Within transition-state theory on PBEsol with r²SCAN+rVV10's prefactor, a single Au adatom at a close-packed step of Ir(100) (remark: the same calculation in r2SCAN+rVV10 missed its lab check on barriers) is found to have an adatom jump rate per path on the terrace at 25 °C of 27 s⁻¹, an adatom jump rate per path on the terrace at 100 °C of 4000 s⁻¹, an adatom jump rate per path on the terrace at 250 °C of 1.2e+06 s⁻¹ and an adatom jump rate per path on the terrace at 400 °C of 2.9e+07 s⁻¹.
Within transition-state theory on PBEsol, Ti/Ru(0001) (single adatom, B step, triangular microfacet) (remark: the same calculation in r2SCAN+rVV10 missed its lab check on barriers) is found to have an adatom jump rate per path on the terrace at 25 °C of 1.3e+06 s⁻¹, an adatom jump rate per path on the terrace at 100 °C of 2.7e+07 s⁻¹, an adatom jump rate per path on the terrace at 250 °C of 8e+08 s⁻¹ and an adatom jump rate per path on the terrace at 400 °C of 5.3e+09 s⁻¹.
Cu/Pd(111) (single adatom, B step, triangular microfacet) was studied in transition-state theory on RPBE with PBEsol's prefactor (remark: the same calculation in r2SCAN+rVV10 missed its lab check on barriers; the slab's magnetism may be an artefact), where its adatom jump rate per path on the terrace at 25 °C equals 4.1e+10 s⁻¹ and its adatom jump rate per path on the terrace at 100 °C equals 9.2e+10 s⁻¹.
a single Au adatom at a type-A step edge (square microfacet) of Ti(0001) was studied in transition-state theory on RPBE with PBEsol's prefactor (remark: the same calculation in r2SCAN+rVV10 missed its lab check on barriers), where its adatom jump rate per path on the terrace at 25 °C equals 2.3e+10 s⁻¹ and its adatom jump rate per path on the terrace at 100 °C equals 5.3e+10 s⁻¹.
Within transition-state theory on r²SCAN+rVV10, a single Bi adatom at a type-A step edge (square microfacet) of Au(111) (remark: this method missed its lab check on barriers) is found to have an adatom jump rate per path on the terrace at 25 °C of 5.5e+09 s⁻¹, an adatom jump rate per path on the terrace at 100 °C of 1.7e+10 s⁻¹ and an adatom jump rate per path on the terrace at 250 °C of 6.4e+10 s⁻¹.
a single Nb adatom at a type-A step edge (square microfacet) of Co(0001) was studied in transition-state theory on r²SCAN+rVV10 with RPBE's prefactor (remark: this method missed its lab check on barriers), where its adatom jump rate per path on the terrace at 25 °C equals 6.8e+08 s⁻¹, its adatom jump rate per path on the terrace at 100 °C equals 3.6e+09 s⁻¹, its adatom jump rate per path on the terrace at 250 °C equals 2.4e+10 s⁻¹ and its adatom jump rate per path on the terrace at 400 °C equals 6.7e+10 s⁻¹.
Within transition-state theory on r²SCAN+rVV10, a single Bi adatom at a type-A step edge (square microfacet) of Cu(111) (remark: this method missed its lab check on barriers; only a scale, as the barrier is under 3 kT) is found to have an adatom jump rate per path on the terrace at 25 °C of 1.8e+11 s⁻¹, an adatom jump rate per path on the terrace at 100 °C of 2.6e+11 s⁻¹, an adatom jump rate per path on the terrace at 250 °C of 3.9e+11 s⁻¹ and an adatom jump rate per path on the terrace at 400 °C of 4.9e+11 s⁻¹.